{"formula": "ordered Na0.5Li0.5CrF4", "sg": "Immm, no. 71", "case": "biaxial ε_∥ = +2.4%, (100) plane", "xc": "PBEsol", "volume [Å³ per atom]": 12}
{"formula": "ordered MgSn0.5Si0.5N2", "sg": "I-4, no. 82", "xc": "LDA", "remark": "without LO-TO splitting", "top optical phonon [cm⁻¹]": 782}
{"formula": "inverse perovskite Ca3PbO", "case": "+1% [110] uniaxial strain", "xc": "r2SCAN", "remark": "without LO-TO splitting", "top optical phonon [cm⁻¹]": 298}
{"formula": "nickel", "xc": "PBEsol", "elastic Debye temperature [K]": 511.9, "experiment": "Debye temperature 375 K (fcc)"}
{"formula": "lithium bismuthate", "sg": "R-3c, no. 167", "xc": "revTPSS", "volume [Å³ per atom]": 12}
{"formula": "lead scandium niobate", "sg": "Amm2, no. 38", "xc": "MACE-MPA-0 (machine-learned potential)", "bulk modulus [GPa]": 93}
{"formula": "Cs2Fe5Sb4", "sg": "Cmcm, no. 63", "xc": "PBE", "largest spin moment on one atom [μB]": 2.700}
{"formula": "KSrCO3F", "sg": "P-6m2", "case": "+0.75% uniaxial strain along [0001]", "xc": "PET-MAD-S 1.6+D3(BJ) (machine-learned potential)", "energy relative to the unstrained cell [meV/atom]": 0.298, "uniaxial stress, positive in tension [GPa]": 0.797}
{"formula": "MoVS4", "sg": "P-6m2", "case": "on the lattice of MoVSe4", "xc": "PBE", "spin polarisation near the Fermi level [%]": -52.59, "largest spin moment on one atom [μB]": 0.845}
{"formula": "PbCdSeTe", "sg": "R3m, no. 160", "case": "at 3 GPa", "xc": "r2SCAN", "volume [Å³ per atom]": 27}
{"formula": "Ga6AsN5", "sg": "P31m, no. 157", "case": "+2.4% biaxial strain parallel to (0001), zero out-of-plane strain", "xc": "HSE06@PBE", "calculated smallest direct gap [eV]": 1.764}
{"formula": "Ga3AsSb2", "sg": "P3m1, no. 156", "case": "+3% biaxial strain parallel to (0001), zero out-of-plane strain", "xc": "MS2", "density of states within about 0.2 eV of the Fermi level [states/eV per atom]": 0.031}